We ran r²SCAN on MgNiAl5 (No. 99) and found that its volume is 16.1 Å³ per atom.

We ran r²SCAN on Sr3O2 (No. 164) and found that its volume is 23.0 Å³ per atom.

When Na2OsF7 (Fd-3m) is calculated with r²SCAN, the volume is 13.1 Å³ per atom.

We ran r²SCAN on SnGeSi2 (No. 155) (non-spin-polarized) and found that its volume is 24.8 Å³ per atom.